Computed values

Q: What does PBEsol give for orthorhombic BaSnTi$_{2}$O$_{6}$ (space group No. 38) (remark: doubtful)?
A: The direction-averaged optical dielectric constant is 6.193 and the long-wavelength index of refraction (isotropic average) is 2.489.

Q: What does PET-OMat-S (machine-learned potential) give for hexagonal Cs$_{3}$NbAl$_{2}$Si$_{3}$ (space group No. 189)?
A: The formation energy from the elements is 0.27 eV/atom.

Q: What does vdW-DF-cx give for trigonal WNbS$_{2}$Se$_{2}$ (space group No. 156)?
A: The density of states N(E) averaged over approximately E$_{F}$ ± 0.2 eV is 0.463 states/eV per atom.

Q: What does r2SCAN give for HfSnTe4 (space group P3m1) (remark: doubtful: it includes the strain energy of another functional's geometry)?
A: The formation energy from the elements is -0.55 eV/atom.